DFT results

Within r²SCAN+rVV10, La6BiAs3Te2 in C2/m is found to have a states at the Fermi level of 0.39 per eV per atom.

ZrNb3V8 in P3m1 was studied in r²SCAN, where its states at the Fermi level equals 1.27 per eV per atom.

Within r²SCAN, Rh2ZnSi in Fm-3m is found to have a states at the Fermi level of 0.32 per eV per atom.

Within r²SCAN, BaPtGa3 in I4mm is found to have a states at the Fermi level of 0.46 per eV per atom.

TiWP2 in Imm2 was studied in r²SCAN, where its states at the Fermi level equals 0.083 per eV per atom.

Within r²SCAN, Hf10RuSb5 in I422 is found to have a states at the Fermi level of 0.49 per eV per atom.

Yb3Pd4 in R-3 was studied in r²SCAN, where its states at the Fermi level equals 2.14 per eV per atom.

InP2S6 in R3 was studied in r²SCAN+rVV10, where its states at the Fermi level equals 0.57 per eV per atom.

Within r²SCAN, Cu2CoGa in P4/mmm is found to have a states at the Fermi level of 0.23 per eV per atom.

Within r²SCAN, SrLaAg2 in P4/mmm is found to have a states at the Fermi level of 0.77 per eV per atom.

Co3RuGa4 in Pmmm was studied in r²SCAN, where its states at the Fermi level equals 0.25 per eV per atom.

Nb2MnSi3 in P63/mmc was studied in r²SCAN, where its states at the Fermi level equals 0.34 per eV per atom.